Relaxed structures from a DFT study of interstitial H near the interface of Hf0.5Zr0.5O2/SiO2 on Si(001)

They can include metastable forms and reference structures, such as a clean host or a free molecule. Learned potentials proposed many of the starting structures, and made any amorphous part.

A periodic cell (H9Hf34O260Si244Zr32, net moment 1 μB), relaxed in HSE06:
579
Lattice="10.8885 10.8885 0 -10.8885 10.8885 0 1.0861 -0.355 38.0228" pbc="T T T"
O -2.581 8.119 0.213
O -8.048 13.619 0.158
O 2.842 13.619 0.158
O -2.581 19.006 0.214
Si -1.437 9.27 0.266
Si -6.87 14.74 0.293
Si 4.019 14.741 0.292
Si -1.437 20.157 0.267
Si 1.584 1.729 0.421
Si 1.996 7.058 0.381
Si -6.8 9.395 0.423
Si 4.093 9.396 0.433
Si 1.585 12.618 0.421
Si 1.993 17.944 0.378
Si -3.694 6.975 0.498
Si -3.694 17.862 0.501
Si -1.725 3.577 0.621
Si -3.394 12.69 0.581
Si 7.494 12.688 0.584
Si -1.725 14.467 0.618
Si 0.23 8.152 1.548
Si 0.23 19.038 1.549
Si -8.074 10.946 1.623
Si 2.815 10.948 1.627
Si 3.014 5.463 1.72
Si -5.271 8.196 1.737
Si 5.622 8.194 1.747
Si -2.42 10.909 1.714
Si 8.469 10.906 1.717
Si -5.231 13.672 1.663
Si 5.657 13.673 1.665
Si 3.012 16.353 1.719
Si -2.591 5.389 1.805
Si -2.591 16.277 1.807
Si 0.088 2.763 1.853
Si 0.087 13.654 1.851
Si -1.118 6.8 2.996
Si -9.377 9.539 2.997
Si 1.51 9.54 2.999
Si -3.877 9.578 3.034
Si 7.018 9.574 3.046
Si -6.634 12.271 2.977
Si 4.254 12.274 2.982
Si -1.117 17.687 2.998
Si 1.544 4.161 3.063
Si -6.564 6.809 3.121
Si 4.326 6.805 3.126
Si 1.54 15.053 3.063
Si -1.12 1.296 3.19
Si -3.981 4.116 3.16
Si -1.122 12.187 3.188
Si -3.981 15.001 3.159
Si -2.557 2.713 4.431
Si 2.91 2.743 4.372
Si 0.196 5.492 4.432
Si -7.995 8.196 4.381
Si -2.511 8.175 4.355
Si 2.893 8.195 4.381
Si -5.277 10.918 4.377
Si 5.612 10.92 4.38
Si -2.558 13.6 4.433
Si 2.906 13.637 4.373
Si 0.195 16.381 4.438
Si -2.501 19.057 4.368
Si -5.267 5.479 4.531
Si 5.625 5.471 4.535
Si -10.649 10.84 4.492
Si 0.234 10.843 4.492
Si 1.588 1.377 5.78
Si -1.174 4.098 5.762
Si 4.231 4.083 5.796
Si 1.546 6.849 5.771
Si 7.038 6.84 5.799
Si -3.859 6.855 5.792
Si -1.186 9.506 5.779
Si 4.264 9.55 5.752
Si 9.717 9.502 5.79
Si -6.624 9.552 5.754
Si -3.929 12.255 5.771
Si 1.58 12.273 5.779
Si 6.962 12.259 5.771
Si -1.177 14.986 5.767
Si 4.226 14.983 5.793
Si 1.548 17.741 5.774
Si 0.195 2.734 7.122
Si -2.52 5.466 7.135
Si 2.887 5.473 7.124
Si -5.254 8.206 7.137
Si 0.166 8.161 7.137
Si 5.638 8.196 7.127
Si -2.552 10.893 7.108
Si 2.925 10.916 7.142
Si 8.342 10.892 7.103
Si -5.274 13.617 7.131
Si 0.189 13.627 7.13
Si 5.612 13.63 7.121
Si 2.887 16.371 7.132
Si -7.956 10.913 7.153
Si -2.517 16.341 7.158
Si 0.186 19.052 7.159
Si -1.193 1.37 8.461
Si -3.913 4.108 8.46
Si 1.539 4.12 8.484
Si -6.624 6.824 8.489
Si -1.177 6.813 8.518
Si 4.27 6.811 8.473
Si -9.337 9.537 8.487
Si 1.522 9.54 8.456
Si -3.889 9.564 8.504
Si 7.003 9.555 8.488
Si -6.598 12.273 8.521
Si -1.202 12.261 8.468
Si 4.285 12.282 8.501
Si -3.911 14.969 8.484
Si 1.535 15.018 8.487
Si -1.167 17.701 8.53
Si 2.932 2.79 9.836
Si 5.624 5.441 9.841
Si -5.258 5.459 9.84
Si 2.888 8.183 9.798
Si 0.139 10.874 9.809
Si 5.661 10.926 9.84
Si 11.038 10.874 9.814
Si 8.322 13.629 9.809
Si 2.928 13.683 9.826
Si 0.173 5.446 9.866
Si -7.968 8.194 9.863
Si -2.551 8.182 9.866
Si 8.34 8.182 9.865
Si -5.218 10.932 9.881
Si -2.564 13.606 9.855
Si 0.186 16.345 9.889
Si 1.537 1.383 11.066
Si 4.274 9.544 11.114
Si 1.53 12.275 11.051
Si -1.233 4.088 11.181
Si -3.926 6.822 11.211
Si 1.54 6.833 11.185
Si 6.961 6.809 11.193
Si -6.556 9.542 11.2
Si -1.213 9.545 11.245
Si 9.682 9.547 11.244
Si 6.995 12.293 11.225
Si -1.225 14.983 11.196
Si 4.301 15.009 11.247
Si 1.546 17.731 11.233
Si 4.296 4.114 11.268
Si -3.891 12.278 11.305
Si 0.134 2.646 12.422
Si -7.94 10.988 12.4
Si 2.931 10.976 12.374
Si 0.155 13.544 12.426
Si 5.565 8.165 12.511
Si -2.578 5.465 12.563
Si 2.905 5.516 12.567
Si -5.228 8.184 12.633
Si 0.186 8.182 12.56
Si 8.299 10.901 12.612
Si 5.654 13.63 12.636
Si -2.568 16.365 12.575
Si 2.963 16.424 12.584
Si 0.182 19.094 12.608
Si -2.585 10.851 12.682
Si -5.223 13.67 12.697
Si 1.493 4.041 13.686
Si 1.625 9.622 13.725
Si 1.571 14.912 13.666
Si -9.235 9.628 13.756
Si -1.186 6.824 13.913
Si 6.836 9.555 13.872
Si -6.632 12.222 13.928
Si -1.134 12.206 13.911
Si 4.259 12.199 13.891
Si 9.75 12.201 13.92
Si -1.17 17.685 13.944
Si 4.159 6.942 13.99
Si 6.99 15.01 14.018
Si -6.651 6.925 14.056
Si -3.903 9.485 14.146
Si -3.882 15.088 14.079
Si 0.016 5.186 15.045
Si 0.092 16.022 15.014
Si 2.595 2.537 15.061
Si 2.628 13.398 15.053
Si 0.539 0.2 15.176
Si -2.185 2.965 15.182
Si -7.622 8.787 15.219
Si 3.241 8.802 15.187
Si -5.807 10.417 15.223
Si 5.076 10.396 15.172
Si 0.536 11.088 15.159
Si -2.159 13.856 15.186
Si -5.047 5.763 15.318
Si 5.802 5.928 15.287
Si -2.664 7.85 15.461
O 1.521 1.432 15.607
O -1.074 4.09 15.647
O 6.816 7.214 15.569
O 1.545 12.296 15.578
O -0.936 14.868 15.614
O -3.843 6.77 15.759
Si -2.478 17.892 15.885
H 0.803 5.809 16.131
H 0.832 16.661 16.127
O 3.049 3.363 16.386
O 3.079 14.176 16.406
H -2.462 16.493 16.373
O -2.697 13.109 16.538
O 8.184 13.084 16.525
O 0.316 10.276 16.57
H -5.524 10.841 16.624
H 5.444 10.801 16.557
O 0.321 21.157 16.583
O 2.488 8.685 16.67
O 5.14 16.272 16.738
O 2.491 19.561 16.692
O 5.217 5.537 16.756
O -1.992 8.099 16.949
O -1.946 18.81 17.13
Si 1.284 9.379 17.533
Si 1.318 20.305 17.556
Si 2.617 3.448 17.942
O 6.523 14.443 17.937
O -4.376 14.498 17.905
O -0.86 5.934 17.999
Si 7.902 13.606 18.029
Si -2.997 13.656 18.029
Si 2.644 14.217 17.962
O 1.098 4.046 18.078
Si 5.364 4.721 18.131
O 1.131 14.809 18.12
Si 5.348 15.526 18.145
Si -1.105 7.523 18.192
O 0.334 8.255 18.198
O -0.618 16.821 18.153
O 0.39 19.229 18.326
Si -0.975 18.378 18.362
O -1.62 3.48 18.496
O -1.626 14.416 18.497
O 3.861 4.286 18.587
Si -0.366 4.525 18.647
O 2.717 12.735 18.575
O -8.184 12.872 18.591
O 3.873 15.046 18.64
O 1.955 10.246 18.723
O -8.849 10.343 18.667
Si -0.291 15.342 18.72
O 7.517 12.396 19.004
O -3.404 12.465 19.019
O -4.943 5.578 19.321
O 5.974 5.608 19.34
Si -8.775 11.713 19.527
O -1.859 7.773 19.634
Si 2.084 11.632 19.553
O -1.781 18.606 19.766
O 0.604 1.297 19.911
O 0.593 12.166 19.941
O -4.217 10.135 20.005
O 6.72 10.083 20.027
O -0.155 4.764 20.223
Si 7.584 11.446 20.297
Si -3.341 11.485 20.291
O -0.097 15.515 20.304
O -1.748 11.173 20.471
O 9.179 11.158 20.491
Si -4.498 5.223 20.839
O -7.905 11.531 20.869
O 2.951 11.474 20.901
Si -4.487 16.115 20.856
Si -0.447 1.054 21.089
O -3.051 4.579 21.118
Si -0.481 11.925 21.1
O -3.036 15.481 21.133
Si -1.665 8.017 21.231
Hf -4.868 8.835 21.323
Hf 6.031 8.817 21.353
Si -1.651 18.891 21.352
O -4.505 6.699 21.528
O -5.581 15.076 21.484
O 5.297 15.085 21.489
O 6.385 6.691 21.566
O -0.482 8.963 21.599
O 3.29 5.79 21.725
O -3.79 12.137 21.689
O 7.116 12.108 21.684
O 3.265 16.674 21.731
O -0.517 19.889 21.721
Zr -1.146 4.497 21.843
O -0.823 2.433 21.924
O -6.708 8.259 21.934
Zr -1.151 15.353 21.893
O 4.181 8.26 21.96
O -3.006 8.601 22.043
O -0.849 13.295 21.955
O -1.541 6.616 22.092
O 7.874 8.574 22.12
O 2.874 3.183 22.201
Si 3.917 4.395 22.247
O 1.585 7.711 22.199
O 2.878 14.057 22.219
O -1.508 17.49 22.198
O 1.585 18.628 22.205
Si 3.906 15.283 22.251
O 0.234 0.326 22.37
Si 3.049 7.211 22.437
O 0.161 11.175 22.387
Si 3.047 18.107 22.429
O -5.419 10.272 22.627
O 5.454 10.275 22.632
Hf -7.735 11.973 22.786
Hf 3.155 11.95 22.811
O 0.415 4.815 23.192
Zr 0.715 9.241 23.16
O 0.41 15.689 23.219
Zr 0.744 20.159 23.202
O -8.245 10.01 23.315
O 2.608 9.987 23.325
Zr -3.286 6.661 23.366
Zr -3.295 17.535 23.419
Hf -4.285 11.766 23.579
Hf 6.61 11.761 23.576
O -5.993 12.824 23.612
O 4.91 12.827 23.612
O 1.626 1.859 23.784
O 1.607 12.726 23.77
O 3.863 4.612 23.904
O -4.401 5.043 23.877
O 3.861 15.505 23.907
O -4.412 15.912 23.893
Hf -0.421 1.584 23.98
O -2.014 4.899 23.973
Hf -0.433 12.448 24.001
O 8.438 12.893 24.047
O -2.021 15.769 24.024
O 3.361 7.221 24.107
O -4.987 7.629 24.11
O 5.891 7.621 24.138
O -2.461 12.881 24.069
O 3.37 18.121 24.099
Hf 1.867 3.861 24.234
Zr -6.416 9.225 24.184
Zr 4.46 9.219 24.185
Hf 1.868 14.731 24.242
O 0.599 7.848 24.721
O 0.61 18.744 24.737
Zr -0.448 6.045 24.789
O -2.149 7.465 24.837
O -0.241 10.644 24.804
O 10.66 10.669 24.795
Zr -0.443 16.938 24.798
O -2.147 18.355 24.867
O -4.629 10.182 24.952
O 6.259 10.181 24.951
Hf 5.059 16.833 25.046
Hf 5.049 5.934 25.064
O 3.729 11.23 25.13
Zr -3.37 14.518 25.101
Zr 7.531 14.528 25.076
O -7.156 11.229 25.159
O 0.128 3.091 25.313
O 0.137 13.961 25.325
O 1.398 5.501 25.512
O 1.405 16.387 25.514
O -4.312 12.594 25.579
O 6.597 12.596 25.572
Zr -6.348 13.095 25.781
Zr 4.56 13.101 25.773
O 2.719 3.041 25.963
O 2.728 13.91 25.961
O -5.296 14.925 26.009
O 5.606 14.928 25.984
Hf 2.162 7.338 26.079
O -7.168 8.786 26.092
O 3.715 8.788 26.092
Hf 2.173 18.222 26.083
O -4.171 6.288 26.386
O 6.722 6.277 26.393
O 3.768 6.061 26.584
O -2.253 9.766 26.594
O 8.648 9.769 26.597
O 3.781 16.944 26.577
O -1.089 6.014 26.665
O -1.076 16.901 26.679
Hf -2.571 7.594 26.846
Hf 10.556 10.464 26.85
Zr -4.044 10.652 26.826
Zr 6.853 10.651 26.82
O 1.484 0.797 26.935
Hf 8.321 7.592 26.866
O 1.285 9.134 26.943
Hf -0.341 10.451 26.851
O 1.477 11.677 26.931
O 1.287 20.027 26.947
O -2.885 3.765 26.976
Zr -7.847 10.483 26.99
Zr 3.04 10.487 26.979
O -2.89 14.648 26.995
O -0.93 1.488 27.129
O -0.938 12.365 27.132
Hf 0.944 2.735 27.22
Hf 0.943 13.614 27.227
O -6.167 11.807 27.421
O 4.727 11.796 27.403
O -4.353 8.818 27.634
O 6.544 8.818 27.635
Zr -4.376 4.938 27.954
Zr -4.377 15.826 27.972
O 1.907 6.888 28.12
O -0.911 7.932 28.108
O 1.921 17.781 28.122
O -0.913 18.815 28.126
O -3.602 12.042 28.247
O 7.288 12.046 28.241
O -0.485 3.937 28.271
O -0.485 14.816 28.278
O 2.257 3.777 28.403
O 2.258 14.663 28.4
Hf -1.998 13.403 28.472
Hf 8.89 13.411 28.465
O -5.968 14.574 28.543
O 4.926 14.564 28.515
Zr 3.367 5.486 28.575
O -2.851 6.186 28.61
Zr 3.372 16.37 28.569
O -2.85 17.07 28.622
Hf -0.919 5.878 28.826
Hf -0.916 16.757 28.835
O -5.669 6.413 28.923
O 5.216 6.42 28.924
O -0.262 10.34 28.942
O 10.629 10.343 28.936
O -8.107 9.714 28.971
O 2.783 9.717 28.959
Zr 0.833 8.525 29.061
Zr 0.833 19.411 29.064
Zr -5.273 12.788 29.276
Zr 5.617 12.788 29.268
O 0.921 1.878 29.446
O 0.923 12.761 29.443
Hf -5.101 8.342 29.469
Hf 5.785 8.349 29.468
O -3.582 14.357 29.494
O 7.306 14.364 29.483
O -5.469 10.474 29.711
O 5.416 10.477 29.708
O -7.141 12.4 29.976
O 3.748 12.401 29.965
O 0.187 6.946 30.201
O 0.2 17.824 30.204
Hf 2.363 2.969 30.288
O 9.261 12.769 30.348
Hf 2.364 13.855 30.287
O -1.624 12.766 30.357
O 2.904 5.104 30.457
O -3.497 8.218 30.465
O 7.388 8.222 30.465
O 2.914 15.986 30.453
Hf -7.258 10.373 30.603
Hf 3.624 10.374 30.598
Zr 0.004 11.381 30.668
Zr 10.891 11.383 30.665
O -1.331 4.667 30.828
O -1.333 15.555 30.832
O -6.451 8.488 30.985
O 4.433 8.492 30.983
O 0.905 9.367 30.976
O 0.89 20.254 30.976
O -5.036 13.4 31.34
O 5.851 13.406 31.331
Zr -2.962 14.143 31.497
Zr 7.927 14.145 31.49
O 1.974 0.857 31.684
O 1.064 3.693 31.739
O 1.979 11.75 31.682
O 1.064 14.582 31.735
Si -0.299 4.507 32.047
Si -3.162 8.422 32.027
Si 7.726 8.423 32.027
Si -0.299 15.394 32.05
O 3.509 3.384 32.151
O -3.8 4.952 32.172
Hf 0.284 7.87 32.229
O 3.507 14.269 32.152
O -3.801 15.84 32.176
Hf 0.282 18.755 32.23
O 2.411 7.221 32.345
O -1.703 7.864 32.286
O 2.412 18.108 32.343
O -1.705 18.749 32.283
O -3.406 9.969 32.4
O 7.483 9.97 32.402
O -0.996 11.01 32.38
O 9.89 11.018 32.378
Zr 2.522 5.191 32.558
Si -6.055 13.495 32.607
Si 4.837 13.496 32.603
Zr 2.523 16.078 32.554
O 0.353 5.821 32.704
O -3.07 12.608 32.725
O 7.814 12.611 32.719
O 0.353 16.707 32.709
O -7.659 9.849 32.779
O 3.23 9.851 32.778
O -4.362 7.612 32.856
O 6.525 7.613 32.855
O 4.752 5.973 33.049
Hf -6.814 7.964 33.042
Hf 4.073 7.966 33.041
Si -2.469 11.148 33.021
Si 8.418 11.153 33.019
O -6.62 12.015 32.985
O 4.275 12.015 32.982
O 4.754 16.86 33.048
Si -8.129 11.37 33.077
Si 2.764 11.373 33.075
O -1.102 3.605 33.166
Si -4.49 5.963 33.191
Si 6.397 5.964 33.192
O -1.1 14.491 33.168
O -5.459 14.214 33.942
O 5.432 14.214 33.94
O 0.306 8.725 34.02
O 0.303 19.612 34.02
O 1.932 0.787 34.393
O 1.934 11.68 34.39
O 2.448 5.24 34.512
O 2.45 16.126 34.508
O -3.683 5.852 34.601
O -2.63 10.967 34.641
O 8.259 10.973 34.64
O -3.687 16.743 34.604
Si -0.891 3.446 34.823
Si -0.892 14.333 34.825
O 3.429 7.65 34.903
O 3.429 18.536 34.903
O 0.63 2.887 35.172
O 0.63 13.777 35.174
O -1.615 7.468 35.339
O -2.084 13.4 35.344
O 8.804 13.403 35.344
O -1.617 18.355 35.341
O 3.487 2.538 35.424
O -1.245 4.915 35.382
O 3.489 13.429 35.423
O -1.249 15.802 35.383
Si 1.96 1.951 35.531
Si 2.459 6.495 35.532
Si -0.127 8.153 35.453
Si 1.962 12.841 35.531
Si -5.778 13.69 35.467
Si 5.112 13.693 35.466
Si 2.458 17.379 35.53
Si -0.128 19.039 35.453
Si -2.39 6.067 35.569
O -4.683 12.475 35.606
O 6.206 12.478 35.607
Si -2.393 16.955 35.571
Si -3.074 12.146 35.651
Si 7.816 12.149 35.652
O 0.953 7.012 35.825
O 0.951 17.896 35.821
O -0.088 9.233 36.695
O -5.458 14.692 36.714
O 5.431 14.694 36.713
O -0.087 20.118 36.697
O 1.872 1.257 36.991
O 2.881 5.922 36.993
O 1.875 12.145 36.99
O 2.877 16.805 36.991
O -3.018 6.006 37.063
O -3.02 16.894 37.066
H -5.073 9.613 37.233
H 5.824 9.614 37.245
O -2.742 11.697 37.154
O 8.148 11.699 37.155
H -0.164 3.642 37.311
H -0.164 14.536 37.31
O -6.805 7.914 37.979
O 4.09 7.914 37.986
